First-principles data

r2SCAN gives Mo segregant at the Σ11 (113)[1-10] STGB in fcc Cu (solute coverage of one atom per 0.85 nm²) (remark: this method missed its lab check) a segregation energy at the most stable site, relative to a substitutional site in bulk Cu (negative = favorable segregation) of -0.19 eV.